[HSE06] monoclinic Ga2S3, +3.6% biaxial (001) strain at constant perpendicular cell length: mean nearest-neighbour distance = 2.255 Å, shortest Ga–neighbor distance in the first coordination shell = 2.212 Å, longest Ga bond length in the first coordination shell = 2.366 Å
[r2SCAN] MoCo2PtSi5 in Cm, #8, constrained to the MoCo2NiSi5 lattice: mean nearest-neighbour distance = 2.290 Å, average Pt-site bond length (8 nearest neighbors) = 2.428 Å
[HSE06] Ca4GeTe2S3 in C2, #5, under uniaxial strain of -2.4% in the [100] direction, other dimensions fixed: mean nearest-neighbour distance = 2.749 Å, shortest S–neighbor distance in the first coordination shell = 2.406 Å, longest S bond length in the first coordination shell = 3.045 Å
[r2SCAN+rVV10] hexagonal BN, under uniaxial strain of -3.6% in the [1-100] direction, other dimensions fixed: mean nearest-neighbour distance = 1.405 Å, shortest N–neighbor distance in the first coordination shell = 1.405 Å, longest N bond length in the first coordination shell = 1.425 Å
[r2SCAN] W2Co3PtNi2 in Pmm2, #25, constrained to the Fe2Co3PtNi2 lattice: mean nearest-neighbour distance = 2.474 Å, average W-site bond length (12 nearest neighbors) = 2.549 Å
[rev-vdW-DF2] AsOF in P2_1, #4, +1% biaxial (010) strain at constant perpendicular cell length: mean nearest-neighbour distance = 1.813 Å, shortest F–neighbor distance in the first coordination shell = 1.823 Å, longest F bond length in the first coordination shell = 1.823 Å
[PBEsol] La2PdCuGe2 in P-6m2, #187, constrained to the La2NiCuGe2 lattice: mean nearest-neighbour distance = 2.664 Å, average Pd-site bond length (3 nearest neighbors) = 2.402 Å
[r2SCAN] AgGaO2 in Pna21, +1% biaxial strain in the (100) plane, other dimensions held: mean nearest-neighbour distance = 1.976 Å, shortest Ga–neighbor distance in the first coordination shell = 1.852 Å, longest Ga bond length in the first coordination shell = 1.860 Å
[r2SCAN] La3RhTe2 in I4/mmm, #139, constrained to the La3RhSe2 lattice: mean nearest-neighbour distance = 2.858 Å, average Te-site bond length (6 nearest neighbors) = 3.143 Å
[r2SCAN] In2Ni3As in R-3m, #166, constrained to the Mg2Ni3As lattice: mean nearest-neighbour distance = 2.483 Å, average In-site bond length (16 nearest neighbors) = 2.877 Å
[PBEsol] ScPd5Ge2 in Immm, on the lattice of YPd5Ge2: mean nearest-neighbour distance = 2.485 Å, average Sc-site bond length (20 nearest neighbors) = 3.387 Å
[r2SCAN] Pb3Ge3Si2 in R3m, #160, constrained to the Sn3Ge3Si2 lattice: mean nearest-neighbour distance = 2.538 Å, average Pb-site bond length (4 nearest neighbors) = 2.733 Å
[PBEsol] TaRhGa in Pnma, #62, constrained to the ScRhGa lattice: mean nearest-neighbour distance = 2.555 Å, average Ta-site bond length (16 nearest neighbors) = 3.110 Å
[r2SCAN] Sn7SSe5Te in R3m, #160, constrained to the Pb7SSe5Te lattice: mean nearest-neighbour distance = 2.918 Å, average Sn-site bond length (6 nearest neighbors) = 3.113 Å
[r2SCAN] LuGa2Al2 in I4/mmm, #139, +2% biaxial (001) strain at constant perpendicular cell length: mean nearest-neighbour distance = 2.644 Å, shortest Ga–neighbor distance in the first coordination shell = 2.429 Å, longest Ga bond length in the first coordination shell = 2.596 Å
[r2SCAN] Rh3Pb2S2 in R-3m, +1.6% biaxial strain in the (0001) plane, other dimensions held: mean nearest-neighbour distance = 2.485 Å, shortest Rh–neighbor distance in the first coordination shell = 2.320 Å, longest Rh bond length in the first coordination shell = 2.320 Å
[r2SCAN+D3(BJ)] Pd2SnS6 in C2/m, #12, constrained to the Pd2GeS6 lattice: mean nearest-neighbour distance = 2.384 Å, average Sn-site bond length (6 nearest neighbors) = 2.517 Å
[HSE06] BaCa2GaO4F in I4/mcm, #140, constrained to the BaSr2GaO4F lattice: mean nearest-neighbour distance = 2.185 Å, average Ca-site bond length (8 nearest neighbors) = 2.590 Å
[r2SCAN] SiO2 in P2_1, #4, +4.5% [100]/[010] shear strain: mean nearest-neighbour distance = 1.608 Å, shortest O–neighbor distance in the first coordination shell = 1.602 Å, longest O bond length in the first coordination shell = 1.615 Å
[r2SCAN] W2Cu5Pt7Au2 in I-42m, #121, constrained to the W2Cu5Pt7Ni2 lattice: mean nearest-neighbour distance = 2.651 Å, average Au-site bond length (12 nearest neighbors) = 2.692 Å
[HSE06] Ba9Ge4O in I4/m, #87, under uniaxial strain of +1.5% in the [001] direction, other dimensions fixed: mean nearest-neighbour distance = 3.074 Å, shortest O–neighbor distance in the first coordination shell = 2.714 Å, longest O bond length in the first coordination shell = 2.833 Å
[r2SCAN] Os4Rh5 in I4/mmm, on the lattice of Os4Pt5: mean nearest-neighbour distance = 2.671 Å, average Rh-site bond length (12 nearest neighbors) = 2.771 Å
[HSE06] SrTlO6I in P312, #149, under uniaxial strain of -3% in the [1-100] direction, other dimensions fixed: mean nearest-neighbour distance = 1.975 Å, shortest I–neighbor distance in the first coordination shell = 1.863 Å, longest I bond length in the first coordination shell = 1.872 Å
[r2SCAN] TaPtSi in Pnma, #62, +1.5% biaxial (001) strain at constant perpendicular cell length: mean nearest-neighbour distance = 2.483 Å, shortest Pt–neighbor distance in the first coordination shell = 2.393 Å, longest Pt bond length in the first coordination shell = 2.530 Å